DFT results

* Cu2 Li1 Se4 Ta1 (P-42m), (102) facet: DFT-r2SCAN surface energy 0.39 J/m²
* Mo1 O3 Y1 (Pnma), (010) facet: r2SCAN+U (remark: may be polar) surface energy 1.90 J/m²
* Cl1 S4 Sb3 (C2/m), (20-1) facet: DFT-r2SCAN surface energy 0.06 J/m²
* ScHfGe4 (Amm2), (100) surface: DFT-r2SCAN surface energy 1.27 J/m²
* Ga3AlP4 (I-42m), (102) surface: r2SCAN+rVV10 surface energy 1.08 J/m²
* Cd4ZnTe5 (R3m), (11-26) surface: DFT-r2SCAN surface energy 0.40 J/m²
* Li2SrBr4 (Pnma), (101) surface: DFT-r2SCAN surface energy 0.19 J/m²
* Al1 Cd1 Sb1 Se1 (R3m), (11-20) facet: DFT-r2SCAN surface energy 0.47 J/m²
* orthorhombic La2CoO4 (Cmce), (100) facet: DFT-r2SCAN surface energy 0.96 J/m²
* rhombohedral Mn5Al8, (01-12) facet: DFT-r2SCAN surface energy 1.59 J/m²
* PbGe(BO3)2 (R-3), (0001) surface: DFT-r2SCAN (remark: may be polar) surface energy 1.88 J/m²
* Magnéli phase V6O11, (102) facet: r2SCAN+rVV10 surface energy 1.35 J/m²
* La2 Pb1 Te4 (I-42d), (112) facet: DFT-r2SCAN surface energy 0.37 J/m²
* Sb3 Se3 Te1 (I-43m), (110) facet: r2SCAN+rVV10 surface energy 0.20 J/m²
* Ca3 F3 N1 (Pm-3m), (310) facet: r2SCAN+rVV10 surface energy 0.94 J/m²
* Hf2AlN MAX phase (P6_3/mmc), (20-21) facet: DFT-r2SCAN surface energy 1.87 J/m²
* C5 Ni2 Sc4 (Pmm2), (100) facet, spin-paired calculation: DFT-r2SCAN surface energy 2.10 J/m²
* Mg1 Ni4 O8 (R-3m), (01-15) facet, a different cut: r2SCAN+U (remark: may be polar) surface energy 1.18 J/m²
* B4 magnesium selenide, (21-30) facet: DFT-r2SCAN surface energy 0.52 J/m²
* antiperovskite tetrairon mononitride, (100) facet: DFT-r2SCAN surface energy 1.90 J/m²
* O3 Te1 Zn4 (I-42m), (102) facet: DFT-r2SCAN surface energy 0.35 J/m²
* Ge1 Li1 O4 Sc1 (Pnma), (101) facet: DFT-r2SCAN surface energy 1.09 J/m²
* Ga2BiSb (I-42d), (110) surface: r2SCAN+rVV10 surface energy 0.60 J/m²
* Sc2Cu5Ga3 (Cmc21), (011) surface: DFT-r2SCAN surface energy 1.49 J/m²